* RbK2SnSb3 (Cm), (010) surface, 8.6 Å film: HISS+SOC VBM depth below vacuum 3.63 eV
* rhombohedral HfGe3Si2N8 (R3m), neutral Ge vacancy (VGe), 28-atom supercell, referenced to the pure elements: DFT-LDA (remark: doubtful: it includes the strain energy of another functional's geometry) formation energy 4.45 eV
* tetragonal AgSO4(100) surface (I-4), slab thickness = 5.9 Å: r²SCAN vacuum work function 7.53 eV
* TiAuCu2 (Fm-3m): EAM (force field) average volume per atom 14.6 Å³ per atom